## La₂Ir₄GaPb₃ (P4̄m2, #115)
HSE06 results
D(E) averaged from about 0.2 eV below to about 0.2 eV above E_F: 0.492 states/eV per atom

## Fe₃Ni₂ (I4/mmm, #139)
PBEsol results
ρ: 8.676 g/cm^3
mean nearest-neighbor separation: 2.400 Å
unit-cell parameter a: 2.846 Å
c lattice constant: 13.47 Å
avg. NN distance at the Ni site (8 neighbors): 2.418 Å